Computed values

PBEsol+DMFT predicts that IrCo2NiGa4 (R-3m) has a largest screened d-shell local moment in the paramagnetic phase of 0.435 μ_B, a maximum equal-time d-shell moment of 1.417 μ_B and a quasiparticle mass enhancement factor m*/m$_b$ of 1.632. DFT (PBEsol) predicts that monoclinic niobium molybdenum sulfide NbMo$_2$S$_4$ (No. 12) has a heat of formation of -0.91 eV/atom.